{"compound": "α-cristobalite SiO2(101) surface with 4.9 single silanol groups/nm²", "system": "reaction Zn-O-H* + TiCl4 → Zn-O-TiCl3* + HCl (next cycle's ligand exchange; following O-H* + ZnMe2 → O-ZnMe* + CH4 and then O-ZnMe* + H2O → O-Zn(OH)* + CH4; the grafted Zn is bonded to one O and one OH of the surface), 1.63 nm² cell", "method": "transition-state theory on RPBE//r²SCAN+rVV10", "remark": "r2SCAN+rVV10 missed its lab check on barriers; other bonds change too", "log10 reaction rate (s⁻¹ per free site, from the gas, 1 Torr, 300 °C)": -4.2, "log10 reaction rate (s⁻¹ per free site, from the gas, 1 Torr, 400 °C)": -3.4}